DFT results

C2Hf4Se (space group R-3m) was studied in DFT (r2SCAN), where its magnetization equals 0.032 T and its spin polarization at E_F equals 37 %.

Al2CCoNb3 (space group Fd-3m) was studied in DFT (r2SCAN), where its magnetization equals 0.022 T and its spin polarization at E_F equals -12 %.

Ni6SbY12 (space group Im-3) was studied in DFT (r2SCAN), where its magnetization equals 0.029 T and its spin polarization at E_F equals -18 %.

Within DFT (r2SCAN), PdTi12Zn3 (space group P4/mmm) is found to have a magnetization of 0.069 T and a spin polarization at E_F of 2 %.

Al6Co5Ni (space group Cmmm) was studied in DFT (r2SCAN), where its magnetization equals 0.006 T and its spin polarization at E_F equals -10 %.

Within r2SCAN+rVV10, AgCl6Np (space group R-3) is found to have a magnetization of 0.11 T.

Within DFT (r2SCAN), CaSr11 (space group P4/mmm) is found to have a magnetization of 0.038 T and a spin polarization at E_F of -7 %.

CaYIrAg (space group P4mm) was studied in DFT (r2SCAN), where its magnetization equals 0.022 T and its spin polarization at E_F equals 1 %.

NbFe4Rh (space group F-43m) was studied in DFT (r2SCAN), where its magnetization equals 1.47 T and its spin polarization at E_F equals -61 %.

Within DFT (r2SCAN), Ca3N6Pu2Y (space group C2/m) is found to have a magnetization of 0.46 T and a spin polarization at E_F of 100 %.

AmLa2O5 (space group C2/c) was studied in DFT (r2SCAN), where its magnetization equals 0.44 T.

Within r2SCAN+U, CaCr(PO4)2 (space group P-3) is found to have a magnetization of 0.17 T.